DFT results

As measured, bulk Co3B (Pnma) has a band gap of 0 eV (a metal, no gap). HSE predicts that the (100) facet of orthorhombic Co3B (space group Pnma) (12.7 Å thin film) has a calculated band gap of 0.00 eV.

HSE predicts that a neutral bismuth vacancy (site 2 of 3) in monoclinic Sc3Bi2Se (space group C2/m) (36-atom cell, μi = μi(pure element)) (remark: doubtful: it includes the strain energy of another functional's geometry) has a defect formation energy of 2.84 eV.

HSE gives iodine replacing tellurium (site 1 of 3) in trigonal Ta2Mo2Se5Te3 (space group P3m1) (1 of 9 replaced) (remark: doubtful) a spin polarisation near the Fermi level of -5.01 % and a net spin moment of the cell of 2.639 μB.

HSE gives a neutral niobium vacancy in cubic NbNiSn (space group F-43m) (24-atom cell, μi = μi(pure element)) (remark: doubtful: it includes the strain energy of another functional's geometry) a defect formation energy of -1.22 eV.

DFT-LDA predicts that a neutral oxygen interstitial in orthorhombic NiSO4 (space group Cmcm) (48-atom cell, μi = μi(pure element)) (remark: not the ground state; doubtful: it includes the strain energy of another functional's geometry) has a defect formation energy of 1.45 eV.

rev-vdW-DF2 gives monoclinic Nb5GaSn2 (space group C2/c) a density of states within about 0.4 eV of the Fermi level of 0.637 states/eV per atom.

GGA-PBEsol predicts that Y3Au4Ga2 (space group C2/m) has a density of states within about 0.2 eV of the Fermi level of 0.488 states/eV per atom.

PBEsol+DMFT predicts that neutral hydrogen in an interstitial position in trigonal RuCoPbO6 (space group P312) (27-atom simulation cell) has a largest lasting moment of a d shell in the paramagnet of 1.545 μB and a largest instantaneous moment of a d shell of 2.172 μB.

r2SCAN+rVV10 predicts that the (010) facet of monoclinic NaCoNi2O6 (space group C2/m) (12.5 Å thin film) has a surface energy of 1.74 J/m².

r²SCAN gives the (11-20) facet of hexagonal Al2C (space group P63/mmc) (9.3 Å thin film) a surface energy of 1.74 J/m².

DFT-LDA predicts that cubic Sc2CoGa (space group Fm-3m) (remark: not the ground state) has a net moment of 0.00 μB per atom.

r²SCAN predicts that a neutral arsenic vacancy (site 1 of 4) in rhombohedral GaAl7As4Sb4 (space group R3m) (48-atom cell, μi = μi(pure element)) has a defect formation energy of 4.56 eV.

EAM (force field) gives monoclinic Co4Ni8Cu (space group C2/m) a bulk modulus of 176 GPa.

r2SCAN+rVV10 predicts that palladium replacing nickel in tetragonal Ti2NiB2 (space group P4/mbm) (1 of 8 replaced) has a substitution energy of 0.22 eV.

MACE-MPA-0 (machine-learned potential) predicts that trigonal BaMoWO6 (space group P312) has a shear modulus (Hill average) of 25.01 GPa, a Young's modulus (Hill average) of 67.53 GPa, a highest zone-centre vibration of the computed cell of 724.6 cm⁻¹, a Poisson's ratio (Hill average) of 0.350, a longitudinal speed of sound in a polycrystal of 4.348 km/s and a transverse speed of sound in a polycrystal of 2.089 km/s.

r²SCAN predicts that the (11-20) facet of rhombohedral Sc4RhAu2Ag (space group R-3m) (4.7 Å thin film) has a density of states within about 0.2 eV of the Fermi level of 0.869 states/eV per atom.

DFT-LDA predicts that the (110) facet of tetragonal In2SnSe (space group I-42d) (4.5 Å thin film) has an ionization potential of 5.01 eV.

r²SCAN predicts that a neutral nitrogen vacancy in rhombohedral Zr3NO (space group R-3) (30-atom simulation cell) has a density of states within about 0.4 eV of the Fermi level of 0.425 states/eV per atom.

rev-vdW-DF2 gives Pb substituting for As (site 2 of 3) in Sr2PtCu3As4 (space group P-4m2) (6.25% Pb) a density of states within about 0.4 eV of the Fermi level of 0.376 states/eV per atom.

PBEsol+U+D4 gives nitrogen replacing oxygen in monoclinic Cs2UO2Cl4 (space group C2/m) (25% N substitution) (remark: doubtful: differences from other cells or methods may come from unequal k-meshes, smearings or other settings) a largest spin moment on one atom of 0.353 μB.

GGA-PBEsol predicts that tetragonal Nb2Ni (space group P4/nmm) has a bulk modulus of 196 GPa.

mBEEF predicts that a neutral P vacancy (site 2 of 2) in In6NP2As3 (space group P1) (24-atom cell, from the pure elements) (remark: doubtful: it includes the strain energy of another functional's geometry) has a defect formation energy of 2.23 eV.

HSE predicts that a (010) film of Fe2PVO7 (about 8 Å thick ({11-20} on the underlying hexagonal axes), with Se for the outermost O) has a net moment of 0.73 μB per atom.

HSE gives orthorhombic Sr2PdAuIn4 (space group Amm2) (remark: doubtful: it includes the strain energy of another functional's geometry) an energy of formation of -0.64 eV per atom.

HSE predicts that niobium replacing silicon in wurtz-stannite Cu2HgSiS4 (1 of 4 replaced) has a substitution energy of 0.16 eV.

mBEEF predicts that a neutral platinum antisite on the hafnium site in B33 HfPt (space group Cmcm) (24-atom supercell, Hf-rich conditions) (remark: doubtful: it includes the strain energy of another functional's geometry) has a defect formation energy of 4.80 eV.

GGA-PBEsol predicts that a neutral oxygen vacancy (6-fold site) in trigonal Ba3Y2MoO9 (space group P-3m1) (30-atom cell, μi = μi(pure element)) has a defect formation energy of 4.93 eV.

r²SCAN predicts that a neutral selenium vacancy in monoclinic InSeS (space group P21/c) (24-atom simulation cell) has a largest shift of a host atom of 0.685 Å.

r2SCAN+SOC gives niobium replacing zirconium in monoclinic YZr2Zn9 (space group C2/m) (1 of 6 replaced) a density of states within about 0.4 eV of the Fermi level of 0.605 states/eV per atom.

PET-OMAD-S (machine-learned potential) predicts that trigonal Cs2LiIrBr6 (space group P-3m1) has an elastic constant C44 of 1.98 GPa and a Poisson's ratio (Hill average) of 0.293.

r2SCAN+rVV10 predicts that iron replacing nickel in L21 VNi2Al (1 of 16 replaced) (remark: doubtful) has a substitution energy of 0.18 eV.

r2SCAN+D3(BJ) predicts that the (001) facet of tetragonal Ra2GeO4 (space group I4/mmm) (6.7 Å thin film) has a calculated band gap of 2.12 eV.